Computed values

olivine NaMnPO4 (Pnma), element: Na; DFT-HSE06; binding energy averaged over all Na atoms in the crystal 3.25 eV/atom; average open-circuit voltage (OCV) for full sodium removal 3.25 V; relative volume increase over the lattice with all sodium extracted 17.5 %; calculated electronic band gap of the fully Na-deintercalated structure 3.18 eV; specific energy as a positive electrode material in sodium cells 504 Wh/kg
RbIBr₂ (#62); DFT-HSE06; calculated Eg (direct) 3.05 eV